Calculated properties

MgVO3 (Cmcm), Co(Mg), 1 out of 6
functional: DFT (r2SCAN)
M_tot per cell: 9 μ_B
maximum spin magnetic moment on a single atom: 2.541 μ_B